Simulation summary

crystal & space group & functional & formation energy [eV/atom] \\
\hline
cubic Ag2Pt2O7 & Fd-3m & r2SCAN & -0.41 \\